Calculated properties

reactant complex of the gas-phase reaction Si(CH3)3(NHSi(CH3)3) + HOSiH2OSiH2OH → Si(CH3)3(OSiH2OSiH2OH) + Si(CH3)3(NH2), singlet; path: proton relay through the neighboring OH; second reactant: a molecular model of a pair of neighbouring silanols; surface modeled: silica / PBE0-D3(BJ)//ωB97X-D3(BJ) (remark: not checked against measurements) / relative enthalpy at 298 K (vs. separated reactants) -51.1 kJ mol⁻¹
the reactant complex of the gas-phase reaction Hf(CH3O)3Cp + HOSiH2OSiH2OH → Hf(OSiH2OSiH2OH)(CH3O)2Cp + CH3OH, singlet; second reactant: a molecular model of a pair of neighbouring silanols; surface modeled: silica / ωB97M-V//ωB97X-D3(BJ) (remark: not checked against measurements) / relative enthalpy at 298 K (vs. separated reactants) -76.2 kJ mol⁻¹
gas-phase SiBr4 + AlH(CH3)2 ligand-exchange product complex before dissociation into SiHBr3 and Al(CH3)2Br, singlet / PBE0-D3(BJ)//ωB97X-D3(BJ) (remark: not checked against measurements) / relative enthalpy at 298 K (vs. separated reactants) -121.8 kJ mol⁻¹
gas-phase GaF3 + Al(C2H5)3 ligand-exchange product complex before dissociation into Ga(C2H5)F2 and Al(C2H5)2F, singlet / PBE0-D3(BJ)//ωB97X-D3(BJ) (remark: not checked against measurements) / relative enthalpy at 298 K (vs. separated reactants) -318.8 kJ mol⁻¹
an intermediate of the gas-phase ligand exchange Rh(CH2CHCH2)3 + AlCl3 → Rh(CH2CHCH2)2Cl + Al(CH2CHCH2)Cl2, singlet, with both the old and the new bonds / PBE0-D3(BJ)//ωB97X-D3(BJ) (remark: not checked against measurements) / relative enthalpy at 298 K (vs. separated reactants) -101.4 kJ mol⁻¹
the reactant complex of the gas-phase protolysis Pt(CH2CHCH2)2 + HCOOH → Pt(CH2CHCH2)(HCOO) + CH3CHCH2, singlet / ωB97M-V//ωB97X-D3(BJ) (remark: not checked against measurements) / relative enthalpy at 298 K (vs. separated reactants) -30.1 kJ mol⁻¹
an intermediate of the gas-phase ligand exchange Ti(N(CH3)2)4 + BH3 → TiH(N(CH3)2)3 + BH2N(CH3)2, singlet, with both the old and the new bonds / PW6B95-D3(BJ)//ωB97X-D3(BJ) (remark: not checked against measurements) / relative enthalpy at 298 K (vs. separated reactants) -192.1 kJ mol⁻¹
reactant complex (RC) of the oxidative addition Mo(CO)5(g) + Si2H6(g) → Mo(SiH3)2(CO)5(g), singlet / ωB97M-V//ωB97X-D3(BJ) (remark: not checked against measurements) / relative enthalpy at 298 K (vs. separated reactants) -86.8 kJ mol⁻¹
pre-reaction complex of the gas-phase ligand exchange AlF3 + SiH2Cl2 → AlClF2 + SiH2ClF, singlet / PBE0-D3(BJ)//ωB97X-D3(BJ) (remark: not checked against measurements) / relative enthalpy at 298 K (vs. separated reactants) -58.6 kJ mol⁻¹
intermediate of the gas-phase ligand exchange RhCp(CO)2 + Al(CH3)3 → Rh(CH3)(CO)2 + Al(CH3)2Cp, singlet, with both the old and the new bonds, off the path / r2SCAN-D4//ωB97X-D3(BJ) (remark: not checked against measurements) / relative enthalpy at 298 K (vs. separated reactants) 11.9 kJ mol⁻¹
post-reaction complex of the abstraction WCl5 + SiCl3 → WCl4 + SiCl4 in the gas phase, triplet / PW6B95-D3(BJ)//ωB97X-D3(BJ) (remark: not checked against measurements; strong spin-orbit coupling is left out) / relative enthalpy at 298 K (vs. separated reactants) -203.3 kJ mol⁻¹
the product complex of the gas-phase protolysis MoCp(CO)2(NO) + CH3OH → Mo(CH3O)(CO)2(NO) + CpH, singlet / ωB97M-V//ωB97X-D3(BJ) (remark: not checked against measurements) / relative enthalpy at 298 K (vs. separated reactants) 80.4 kJ mol⁻¹
gas-phase encounter complex of MoOCl4 and HOSiH2OSiH2OH leading to MoO(OSiH2OSiH2OH)Cl3 and HCl, singlet; second reactant: a molecular model of a pair of neighbouring silanols; surface modeled: silica / PW6B95-D3(BJ)//ωB97X-D3(BJ) (remark: not checked against measurements) / relative enthalpy at 298 K (vs. separated reactants) -68.1 kJ mol⁻¹
reactant-side complex on the gas-phase abstraction pathway from Ga(C2H5)3 + H to Ga(CH3CH)(C2H5)2 + H2, doublet / PW6B95-D3(BJ)//ωB97X-D3(BJ) (remark: not checked against measurements) / relative enthalpy at 298 K (vs. separated reactants) -78.8 kJ mol⁻¹
the reactant complex of the gas-phase reaction MoOF4 + SiH(NH2)3 → MoH(OSi(NH2)3)F4, singlet; second reactant: a molecular model of a hydride on nitride; surface modeled: silicon nitride / PBE0-D3(BJ)//ωB97X-D3(BJ) (remark: not checked against measurements) / relative enthalpy at 298 K (vs. separated reactants) -57.9 kJ mol⁻¹
post-reactive complex in the gas-phase abstraction reaction of H atoms with MoI4 to give MoI3 and HI, quartet / r2SCAN-D4//ωB97X-D3(BJ) (remark: not checked against measurements) / relative enthalpy at 298 K (vs. separated reactants) -76.6 kJ mol⁻¹
reactant complex of the gas-phase reaction CoCp(CO) + Si(OH)(OSiH3)3 → CoH(OSi(OSiH3)3)Cp(CO), triplet; second reactant: a molecular model of a lone silanol; surface modeled: silica / ωB97M-V//ωB97X-D3(BJ) (remark: not checked against measurements) / relative enthalpy at 298 K (vs. separated reactants) -46.4 kJ mol⁻¹
gas-phase MoF5 + AlCl3 ligand-exchange product complex before dissociation into MoClF4 and AlCl2F, doublet / r2SCAN-D4//ωB97X-D3(BJ) (ωB97X-V for some structures) (remark: not checked against measurements) / relative enthalpy at 298 K (vs. separated reactants) -184.5 kJ mol⁻¹
pre-reaction complex for the gas-phase abstraction reaction TiI4 + CH3 → TiI3 + CH3I, doublet / r2SCAN-D4//ωB97X-D3(BJ) (remark: not checked against measurements) / relative enthalpy at 298 K (vs. separated reactants) 2.6 kJ mol⁻¹
reactant complex of the gas-phase protolysis Cu(Me-amd) + HCl → CuCl + HMe-amd, singlet; HMe-amd: N,N'-dimethylacetamidine, Me-amd: N,N'-dimethylacetamidinate / r2SCAN-D4//ωB97X-D3(BJ) (remark: not checked against measurements) / relative enthalpy at 298 K (vs. separated reactants) -77.6 kJ mol⁻¹
the reactant complex of the gas-phase abstraction Ni(EtCp)2 + H → Ni(cyclo[C(CH2CH2)CHCHCHCH])(EtCp) + H2, doublet / PBE0-D3(BJ)//ωB97X-D3(BJ) (remark: not checked against measurements) / relative enthalpy at 298 K (vs. separated reactants) -78.5 kJ mol⁻¹
the product complex of the gas-phase ligand exchange MoO2Cl2 + AlH3 → MoH(O)2Cl + AlH2Cl, singlet / r2SCAN-D4//ωB97X-D3(BJ) (remark: not checked against measurements) / relative enthalpy at 298 K (vs. separated reactants) -142.1 kJ mol⁻¹
the reactant complex of the gas-phase protolysis RhCl(PF3)2 + HCOOH → Rh(HCOO)(PF3)2 + HCl, singlet / ωB97M-V//ωB97X-D3(BJ) (remark: not checked against measurements) / relative enthalpy at 298 K (vs. separated reactants) -128.9 kJ mol⁻¹
reactant complex (RC) of the oxidative addition IrCl(CO)2(g) + H2O(g) → IrH(OH)Cl(CO)2(g), singlet / PBE0-D3(BJ)//ωB97X-D3(BJ) (remark: not checked against measurements) / relative enthalpy at 298 K (vs. separated reactants) -103.4 kJ mol⁻¹